Computed values

PBE predicts that orthorhombic AlBi₂MnO₆ in Amm2, orthorhombic has a net moment of 0.40 μB per atom.

LDA predicts that a two-dimensional crystal of HfS₃Se₃W₂ (biaxial in-plane strain ε = +1%) has a calculated smallest direct gap of 0.500 eV.